Computed values

At the the RPA on formation and cohesion (on r²SCAN's orbitals) level, B2CS (space group I-42d, tetragonal) shows a formation energy by the RPA of -0.30 eV per atom and a cohesive energy by the RPA of 5.56 eV per atom. According to r2SCAN, the neutral O vacancy in aluminum tantalate (space group C2/m, monoclinic) (O-rich conditions) has a defect formation energy of 6.44 eV. At the r2SCAN level, the (113) surface of ScZrGe4 (space group Amm2, orthorhombic) shows a surface energy of 1.27 J/m2. According to r2SCAN, Mo3RuB3 (space group Cmcm, orthorhombic) (remark: the magnetic order is undecided) has a largest atomic moment of 0.27 μB, a magnetisation of 0.00 T, a size of the spin polarisation at Fermi level of 0.00 % and a lead of parallel spins over the best other order of -2 meV per magnetic atom. According to r²SCANh, Y7RhV8O32 (space group I-4) has a calculated band gap of 1.91 eV. According to HSE06, as a correction to r²SCAN+U+rVV10, the (100) surface of Mg3NiO4 (space group Pm-3m, cubic) (remark: from the mean of two faces 0.4 eV apart) has an ionisation energy by HSE06 of 5.78 eV and an electron affinity by HSE06 at the most stable face of 0.69 eV. According to r²SCAN+rVV10, tetragonal yttrium oxyfluoride has a shear modulus of 59 GPa and a Young's modulus of 156 GPa. According to LDA, ZnMoN2 (space group P6_3mc, hexagonal) (compare: mixture) has a volume in LDA of 10.12 Å³ per atom and a formation energy in LDA of -0.630 eV per atom.